Calculated properties

With DFT (r2SCAN), we obtain for a Zn atom (bonded to 4 O; 3.41 Å from the defect) at interstitial H (charge -1; as a hydroxyl; nearest metals Ga at 2.4 Å, In at 2.6 Å, Ga at 2.7 Å, Ga at 2.9 Å and Zn at 3.1 Å) in a-InGaZnO$_{4}$ (cooling rate 3 K/ps) (remark: not checked against measurements; a learned potential made the glass; metals trap two of the electrons, and in HSE06 such forms are almost never as stable as charge +1; without the cell's charged background, about 0.2 eV higher per unit of positive charge; with the core hole its sign may differ) an initial-state contribution to the Zn 1s binding energy shift from the average over Zn atoms in the defect-free film of 0.06 eV and a ΔE$_{B}$(Zn 1s, initial state) with respect to the same site in the defect-free cell of -0.10 eV.
With DFT (r2SCAN), we obtain for a Zn atom (bonded to 5 O; 3.52 Å from the defect) at an O vacancy (charge +2; the missing O was bonded to 3 In and 1 Ga; nearest metals Ga at 2.1 Å, In at 2.3 Å, In at 2.4 Å, In at 2.8 Å and Zn at 2.9 Å) in In-Ga-Zn oxide (amorphous, 3:2:1 metal atomic ratio) (remark: not checked against measurements; a learned potential made the glass; includes a lasting rearrangement of the glass; without the cell's charged background, about 0.2 eV higher per unit of positive charge; with the core hole its sign may differ) an initial-state contribution to the Zn 1s binding energy shift from the average over Zn atoms in the defect-free film of -0.38 eV and a ΔE$_{B}$(Zn 1s, initial state) with respect to the same site in the defect-free cell of -0.42 eV.
Calculations on a Zn atom (bonded to 4 O and 1 H; to 4 O without the defect; 1.92 Å from the defect) at interstitial H (charge -1; as H on metal; nearest metals Ga at 1.6 Å, Zn at 1.9 Å, Ga at 2.5 Å, Zn at 3.2 Å and Zn at 3.5 Å) in In-Ga-Zn oxide (amorphous, 1:3:6 metal atomic ratio) with DFT (r2SCAN) (remark: not checked against measurements; a learned potential made the glass; usually not the lowest form at this charge; without the cell's charged background, about 0.2 eV higher per unit of positive charge; with the core hole its sign may differ) yield an initial-state contribution to the Zn 1s binding energy shift from the average over Zn atoms in the defect-free film of -0.16 eV and a ΔE$_{B}$(Zn 1s, initial state) with respect to the same site in the defect-free cell of -0.30 eV.
With DFT (r2SCAN), we obtain for a Zn atom (bonded to 3 O; to 4 O without the defect; 3.78 Å from the defect) at interstitial H (charge -1; as a hydroxyl; nearest metals Ga at 2.3 Å, Zn at 2.4 Å, Zn at 2.5 Å, Ga at 2.6 Å and In at 2.8 Å) in In-Ga-Zn oxide (amorphous, 1:1:2 metal atomic ratio) (remark: not checked against measurements; a learned potential made the glass; metals trap two of the electrons, and in HSE06 such forms are almost never as stable as charge +1; includes a lasting rearrangement of the glass; without the cell's charged background, about 0.2 eV higher per unit of positive charge; with the core hole its sign may differ) an initial-state contribution to the Zn 1s binding energy shift from the average over Zn atoms in the defect-free film of 0.44 eV and a ΔE$_{B}$(Zn 1s, initial state) with respect to the same site in the defect-free cell of 0.41 eV.
Calculations on a Zn atom (bonded to 4 O; 2.37 Å from the defect) at interstitial H (charge -1; as a hydroxyl; nearest metals Zn at 2.4 Å, Zn at 2.6 Å, Ga at 2.7 Å, In at 2.8 Å and In at 2.8 Å) in In-Ga-Zn oxide (amorphous, 4:2:3 metal atomic ratio) with DFT (r2SCAN) (remark: not checked against measurements; a learned potential made the glass; metals trap two of the electrons, and in HSE06 such forms are almost never as stable as charge +1; without the cell's charged background, about 0.2 eV higher per unit of positive charge; with the core hole its sign may differ) yield an initial-state contribution to the Zn 1s binding energy shift from the average over Zn atoms in the defect-free film of 0.10 eV and a ΔE$_{B}$(Zn 1s, initial state) with respect to the same site in the defect-free cell of -0.56 eV.
With DFT (r2SCAN), we obtain for a Zn atom (bonded to 4 O; 2.81 Å from the defect) at an O vacancy (charge +2; the missing O was bonded to 4 Zn; nearest metals Zn at 2.4 Å, Zn at 2.5 Å, Zn at 2.5 Å, Zn at 2.6 Å and Zn at 2.8 Å) in amorphous ternary oxide containing indium and zinc in a mole ratio of 1 to 3 (remark: not checked against measurements; a learned potential made the glass; without the cell's charged background, about 0.2 eV higher per unit of positive charge; with the core hole its sign may differ) an initial-state contribution to the Zn 1s binding energy shift from the average over Zn atoms in the defect-free film of 0.36 eV and a ΔE$_{B}$(Zn 1s, initial state) with respect to the same site in the defect-free cell of 0.17 eV.
With DFT (r2SCAN), we obtain for a Zn atom (bonded to 4 O; 3.45 Å from the defect) at an O vacancy (charge +2; the missing O was bonded to 2 In and 2 Zn; nearest metals Zn at 2.1 Å, In at 2.4 Å, In at 2.5 Å, Zn at 2.5 Å and In at 3.2 Å) in In-Ga-Zn oxide (amorphous, 3:1:2 metal atomic ratio) (remark: not checked against measurements; a learned potential made the glass; without the cell's charged background, about 0.2 eV higher per unit of positive charge; with the core hole its sign may differ) an initial-state contribution to the Zn 1s binding energy shift from the average over Zn atoms in the defect-free film of 0.25 eV and a ΔE$_{B}$(Zn 1s, initial state) with respect to the same site in the defect-free cell of 0.13 eV.
With DFT (r2SCAN), we obtain for a Zn atom (bonded to 4 O; 3.46 Å from the defect) at an O vacancy (charge +2; the missing O was bonded to 2 In and 1 Zn; nearest metals Zn at 2.1 Å, In at 2.4 Å, In at 2.4 Å, Zn at 3.0 Å and In at 3.3 Å) in In-Ga-Zn oxide (amorphous, 5:1:6 metal atomic ratio) (remark: not checked against measurements; a learned potential made the glass; includes a lasting rearrangement of the glass; without the cell's charged background, about 0.2 eV higher per unit of positive charge; with the core hole its sign may differ) an initial-state contribution to the Zn 1s binding energy shift from the average over Zn atoms in the defect-free film of 0.01 eV and a ΔE$_{B}$(Zn 1s, initial state) with respect to the same site in the defect-free cell of 0.13 eV.
With DFT (r2SCAN), we obtain for a Zn atom (bonded to 4 O; 3.56 Å from the defect) at an O vacancy holding one H (charge -1; as H on metal; the missing O was bonded to 1 Ga and 2 Zn; nearest metals Zn at 1.6 Å, Zn at 1.7 Å, Zn at 2.1 Å, Zn at 2.2 Å and Zn at 3.3 Å) in amorphous In-Ga-Zn oxide (In:Ga:Zn = 1:1:4) (remark: not checked against measurements; a learned potential made the glass; it may ionize in a larger cell; metals trap two of the electrons, and in HSE06 such forms are almost never as stable as charge +1; includes a lasting rearrangement of the glass; without the cell's charged background, about 0.2 eV higher per unit of positive charge; with the core hole its sign may differ) an initial-state contribution to the Zn 1s binding energy shift from the average over Zn atoms in the defect-free film of 0.16 eV and a ΔE$_{B}$(Zn 1s, initial state) with respect to the same site in the defect-free cell of -0.12 eV.
Calculations on a Zn atom (bonded to 4 O; 3.86 Å from the defect) at an O vacancy (charge +2; the missing O was bonded to 1 Ga and 2 Zn; nearest metals Zn at 2.5 Å, Zn at 2.5 Å, Ga at 2.9 Å, Ga at 3.1 Å and Ga at 3.4 Å) in amorphous Ga-Zn oxide (Ga:Zn = 1:2) with DFT (r2SCAN) (remark: not checked against measurements; a learned potential made the glass; includes a lasting rearrangement of the glass; without the cell's charged background, about 0.2 eV higher per unit of positive charge; with the core hole its sign may differ) yield an initial-state contribution to the Zn 1s binding energy shift from the average over Zn atoms in the defect-free film of -0.15 eV and a ΔE$_{B}$(Zn 1s, initial state) with respect to the same site in the defect-free cell of -0.20 eV.
Calculations on a Zn atom (with a share of the trapped electrons; neighbours O at 1.97, 1.98 and 2.47 Å; nearest metal In at 2.53 Å; 2.32 Å from the defect) at interstitial H (charge -1; as a hydroxyl; nearest metals Zn at 2.3 Å, In at 2.5 Å, In at 2.6 Å, In at 2.6 Å and In at 2.8 Å) in In-Ga-Zn oxide (amorphous, 4:1:1 metal atomic ratio) with DFT (r2SCAN) (remark: not checked against measurements; a learned potential made the glass; it may ionize in a larger cell; metals trap two of the electrons, and in HSE06 such forms are almost never as stable as charge +1; without the cell's charged background, about 0.2 eV higher per unit of positive charge; with the core hole its sign may differ) yield an initial-state contribution to the Zn 1s binding energy shift from the average over Zn atoms in the defect-free film of 0.88 eV and a ΔE$_{B}$(Zn 1s, initial state) with respect to the same site in the defect-free cell of 0.37 eV.
With DFT (r2SCAN), we obtain for a Zn atom (bonded to 4 O; 2.25 Å from the defect) at interstitial H (charge +1; as a hydroxyl; nearest metals Zn at 2.2 Å, Zn at 2.3 Å, In at 2.4 Å, Zn at 2.8 Å and In at 2.9 Å) in amorphous ternary oxide containing indium and zinc in a mole ratio of 1 to 1 (remark: not checked against measurements; a learned potential made the glass; without the cell's charged background, about 0.2 eV higher per unit of positive charge; with the core hole its sign may differ) an initial-state contribution to the Zn 1s binding energy shift from the average over Zn atoms in the defect-free film of 0.26 eV and a ΔE$_{B}$(Zn 1s, initial state) with respect to the same site in the defect-free cell of -0.01 eV.
With DFT (r2SCAN), we obtain for a Zn atom (bonded to 4 O; 3.06 Å from the defect) at an O vacancy holding one H (charge -1; as H on metal; the missing O was bonded to 1 In and 2 Ga; nearest metals Ga at 1.8 Å, Ga at 2.0 Å, Ga at 2.8 Å, In at 3.0 Å and Zn at 3.3 Å) in In-Ga-Zn oxide (amorphous, 1:3:2 metal atomic ratio) (remark: not checked against measurements; a learned potential made the glass; metals trap two of the electrons, and in HSE06 such forms are almost never as stable as charge +1; includes a lasting rearrangement of the glass; without the cell's charged background, about 0.2 eV higher per unit of positive charge; with the core hole its sign may differ) an initial-state contribution to the Zn 1s binding energy shift from the average over Zn atoms in the defect-free film of 0.05 eV and a ΔE$_{B}$(Zn 1s, initial state) with respect to the same site in the defect-free cell of -0.10 eV.
With DFT (r2SCAN), we obtain for a Zn atom (bonded to 4 O; 3.86 Å from the defect) at an O vacancy (charge 0; the missing O was bonded to 3 In and 1 Ga; nearest metals Ga at 1.6 Å, In at 1.9 Å, In at 2.4 Å, In at 2.4 Å and Ga at 3.5 Å) in In-Ga-Zn oxide (amorphous, 2:1:2 metal atomic ratio) (remark: not checked against measurements; a learned potential made the glass; with the core hole its sign may differ) an initial-state contribution to the Zn 1s binding energy shift from the average over Zn atoms in the defect-free film of 0.52 eV and a ΔE$_{B}$(Zn 1s, initial state) with respect to the same site in the defect-free cell of 0.27 eV.
With DFT (r2SCAN), we obtain for a Zn atom (bonded to 4 O; 3.85 Å from the defect) at an O vacancy holding one H (charge +1; as H on metal; the missing O was bonded to 4 Zn; nearest metals Zn at 1.7 Å, Zn at 2.1 Å, Zn at 2.7 Å, Zn at 2.7 Å and Ga at 3.2 Å) in amorphous Ga-Zn oxide (Ga:Zn = 1:5) (remark: not checked against measurements; a learned potential made the glass; without the cell's charged background, about 0.2 eV higher per unit of positive charge; with the core hole its sign may differ) an initial-state contribution to the Zn 1s binding energy shift from the average over Zn atoms in the defect-free film of -0.17 eV and a ΔE$_{B}$(Zn 1s, initial state) with respect to the same site in the defect-free cell of 0.07 eV.
Calculations on a Zn atom (bonded to 2 O; to 3 O without the defect; 2.26 Å from the defect) at an O vacancy (charge 0; the missing O was bonded to 1 In and 2 Zn; nearest metals In at 1.2 Å, Zn at 2.3 Å, Zn at 2.4 Å, In at 3.0 Å and Zn at 3.1 Å) in amorphous In-Ga-Zn oxide (In:Ga:Zn = 2:1:3) with DFT (r2SCAN) (remark: not checked against measurements; a learned potential made the glass; includes a lasting rearrangement of the glass; with the core hole its sign may differ) yield an initial-state contribution to the Zn 1s binding energy shift from the average over Zn atoms in the defect-free film of 1.43 eV and a ΔE$_{B}$(Zn 1s, initial state) with respect to the same site in the defect-free cell of 0.18 eV.
Calculations on a Zn atom (bonded to 4 O; 3.70 Å from the defect) at interstitial H (charge -1; as a hydroxyl; nearest metals Zn at 2.2 Å, In at 2.6 Å, Zn at 2.9 Å, In at 3.1 Å and In at 3.1 Å) in amorphous ternary oxide containing indium and zinc in a mole ratio of 2 to 1 with DFT (r2SCAN) (remark: not checked against measurements; a learned potential made the glass; the structure isn't a minimum in HSE06; it may ionize in a larger cell; metals trap two of the electrons, and in HSE06 such forms are almost never as stable as charge +1; includes a lasting rearrangement of the glass; without the cell's charged background, about 0.2 eV higher per unit of positive charge; with the core hole its sign may differ) yield an initial-state contribution to the Zn 1s binding energy shift from the average over Zn atoms in the defect-free film of -0.24 eV and a ΔE$_{B}$(Zn 1s, initial state) with respect to the same site in the defect-free cell of -0.22 eV.
Calculations on a Zn atom (bonded to 4 O; 3.56 Å from the defect) at an O vacancy (charge +2; the missing O was bonded to 2 In, 1 Ga and 1 Zn; nearest metals Zn at 2.2 Å, Ga at 2.4 Å, In at 2.4 Å, In at 2.6 Å and Zn at 3.5 Å) in In-Ga-Zn oxide (amorphous, 2:1:1 metal atomic ratio) with DFT (r2SCAN) (remark: not checked against measurements; a learned potential made the glass; without the cell's charged background, about 0.2 eV higher per unit of positive charge; with the core hole its sign may differ) yield an initial-state contribution to the Zn 1s binding energy shift from the average over Zn atoms in the defect-free film of 0.35 eV and a ΔE$_{B}$(Zn 1s, initial state) with respect to the same site in the defect-free cell of 0.20 eV.
Calculations on a Zn atom (bonded to 4 O; 2.41 Å from the defect) at interstitial H (charge -1; as a hydroxyl; nearest metals Ga at 2.4 Å, Zn at 2.4 Å, Ga at 2.7 Å, Ga at 2.9 Å and Ga at 2.9 Å) in amorphous ternary oxide containing gallium and zinc in a mole ratio of 2 to 1 with DFT (r2SCAN) (remark: not checked against measurements; a learned potential made the glass; metals trap two of the electrons, and in HSE06 such forms are almost never as stable as charge +1; includes a lasting rearrangement of the glass; without the cell's charged background, about 0.2 eV higher per unit of positive charge; with the core hole its sign may differ) yield an initial-state contribution to the Zn 1s binding energy shift from the average over Zn atoms in the defect-free film of 0.26 eV and a ΔE$_{B}$(Zn 1s, initial state) with respect to the same site in the defect-free cell of 0.55 eV.
With DFT (r2SCAN), we obtain for a Zn atom (bonded to 4 O; 2.58 Å from the defect) at interstitial H (charge +1; as a hydroxyl; nearest metals Ga at 2.4 Å, Ga at 2.5 Å, Ga at 2.5 Å, Zn at 2.6 Å and Zn at 2.7 Å) in amorphous Ga-Zn oxide (Ga:Zn = 1:1) (remark: not checked against measurements; a learned potential made the glass; without the cell's charged background, about 0.2 eV higher per unit of positive charge; with the core hole its sign may differ) an initial-state contribution to the Zn 1s binding energy shift from the average over Zn atoms in the defect-free film of 0.52 eV and a ΔE$_{B}$(Zn 1s, initial state) with respect to the same site in the defect-free cell of 0.23 eV.
Calculations on a Zn atom (bonded to 4 O; 3.95 Å from the defect) at an O vacancy holding two H (charge +2; as one H on metal and a hydroxyl; the missing O was bonded to 3 In and 1 Ga; nearest metals Ga at 1.8 Å, In at 2.3 Å, In at 2.3 Å, In at 2.3 Å and In at 3.5 Å) in In-Ga-Zn oxide (amorphous, 5:1:3 metal atomic ratio) with DFT (r2SCAN) (remark: not checked against measurements; a learned potential made the glass; without the cell's charged background, about 0.2 eV higher per unit of positive charge; with the core hole its sign may differ) yield an initial-state contribution to the Zn 1s binding energy shift from the average over Zn atoms in the defect-free film of 0.19 eV and a ΔE$_{B}$(Zn 1s, initial state) with respect to the same site in the defect-free cell of 0.01 eV.
With DFT (r2SCAN), we obtain for a Zn atom (bonded to 4 O; to 5 O without the defect; 2.69 Å from the defect) at interstitial H (charge +1; as a hydroxyl; nearest metals Zn at 2.4 Å, Zn at 2.4 Å, Zn at 2.6 Å, Zn at 2.7 Å and Zn at 2.7 Å) in amorphous ternary oxide containing indium and zinc in a mole ratio of 1 to 5 (remark: not checked against measurements; a learned potential made the glass; without the cell's charged background, about 0.2 eV higher per unit of positive charge; with the core hole its sign may differ) an initial-state contribution to the Zn 1s binding energy shift from the average over Zn atoms in the defect-free film of -0.01 eV and a ΔE$_{B}$(Zn 1s, initial state) with respect to the same site in the defect-free cell of 0.34 eV.